DFT results

We ran r2SCAN on HSE06 geometries on In on Si's site next to interstitial Cr in diamond cubic Si (Fd-3m) (charge +1, spin 2, about Cs symmetry, nucleus: Si with 3 Si at 2.34 to 2.37 Å, 1 In at 2.58 Å and 1 Cr at 2.85 Å, 2.85 Å from the atom with the most spin) (remark: the isotropic part lacks core polarization) and found that its isotropic HFCC of ²⁹Si is -4.85 MHz and its anisotropic ²⁹Si hyperfine constant b (A∥ = a + 2b) is -2.18 MHz. We ran DD-PBE0 on HSE06 geometries on vanadium (V, which isn't a vacancy) on Si's site in Si2N2O (Cmc21) (charge -1, spin 1, about C1 symmetry, nucleus: Si with 1 O at 1.63 Å and 3 N at 1.67 to 1.74 Å, 3.0 Å from the atom with the most spin) (remark: the isotropic part lacks core polarization) and found that its isotropic HFCC of ²⁹Si is -10.4 MHz and its anisotropic ²⁹Si hyperfine constant b (A∥ = a + 2b) is -0.82 MHz. We ran PBEsol on HSE06 geometries on the fluorine–chlorine complex (F_i–Cl_C) in 4H-SiC (4H polytype, charge +1, spin 1/2, on the hexagonal site of C, about C1 symmetry, nucleus: Si with 3 C at 1.83 to 1.84 Å, 1 Cl at 2.55 Å and 1 Si at 2.63 Å, with the most spin) (remark: the isotropic part lacks core polarization) and found that its isotropic HFCC of ²⁹Si is -73.0 MHz and its anisotropic ²⁹Si hyperfine constant b (A∥ = a + 2b) is -35.9 MHz. We ran DD-PBE0 on HSE06 geometries on vanadium at the silicon position in β-Si3N4 (charge 0, spin 1/2, about Cs symmetry, nucleus: Si with 4 N at 1.71 to 1.74 Å, 3.01 Å from the atom with the most spin) (remark: the isotropic part lacks core polarization) and found that its isotropic HFCC of ²⁹Si is -24.5 MHz and its anisotropic ²⁹Si hyperfine constant b (A∥ = a + 2b) is -1.61 MHz. We ran DD-PBE0 on HSE06 geometries on the silicon–silicon complex (Si_Al–Si_Al) in theta-Al2O3 (C2/m) (charge +1, spin 1/2, on the Al site with 4 O at a mean 1.77 Å and the Al site with 4 O at a mean 1.77 Å, about Cs symmetry, nucleus: Si with 4 O at 1.67 to 1.73 Å, part of the defect and with the most spin, mean of 2 alike) (remark: this charge is never the stable one; the isotropic part lacks core polarization) and found that its isotropic HFCC of ²⁹Si is -298 MHz and its anisotropic ²⁹Si hyperfine constant b (A∥ = a + 2b) is -26.3 MHz. When iridium at the silicon position in zinc blende Si0.5Ge0.5 (an ordered alloy, charge 0, spin 1/2, about C3v symmetry, nucleus: Si with 4 Ge at 2.40 Å, 6.9 Å from the atom with the most spin, mean of 3 alike) is calculated with DD-PBE0 on HSE06 geometries (remark: the isotropic part lacks core polarization), the isotropic HFCC of ²⁹Si is -3.33 MHz and the anisotropic ²⁹Si hyperfine constant b (A∥ = a + 2b) is -0.47 MHz. When Ge on Si's site next to Zr on Si's site in alpha-quartz SiO2 (P3221) (charge -1, spin 1/2, about C1 symmetry, nucleus: Si with 4 O at 1.59 to 1.64 Å, 3.08 Å from the atom with the most spin) is calculated with PBEsol on HSE06 geometries (remark: a lower, rearranged state exists; the isotropic part lacks core polarization), the isotropic HFCC of ²⁹Si is -23.0 MHz and the anisotropic ²⁹Si hyperfine constant b (A∥ = a + 2b) is -2.30 MHz. When F on O's site next to F on O's site in ZrSiO4 (I41/amd) (charge +1, spin 1/2, about C2 symmetry, nucleus: Si with 4 O at 1.61 to 1.63 Å, 3.6 Å from the atom with the most spin, mean of 2 alike) is calculated with hybrid DFT (HSE06) (remark: this charge is never the stable one; the isotropic part lacks core polarization), the isotropic HFCC of ²⁹Si is 0.32 MHz and the anisotropic ²⁹Si hyperfine constant b (A∥ = a + 2b) is -0.59 MHz.